[r²SCAN] BaEuSn (No. 62): E_form = -0.78 eV atom⁻¹
[r²SCAN] PtAu14Zn (No. 38): E_form = -0.04 eV atom⁻¹
[r²SCAN] Ru2AlSi (No. 225): E_form = -0.76 eV atom⁻¹
[r²SCAN] NbNiGe2 (P4/nmm): E_form = -0.37 eV atom⁻¹
[r²SCAN] Tm2Mn12P7 (P-6): E_form = -0.77 eV atom⁻¹
[r²SCAN] NaHg2IO6 (No. 148): E_form = -0.65 eV atom⁻¹
[r²SCAN] BaNi2Zn9 (No. 141): E_form = -0.22 eV atom⁻¹
[r²SCAN] Rb3HTe2O8 (No. 12): E_form = -1.35 eV atom⁻¹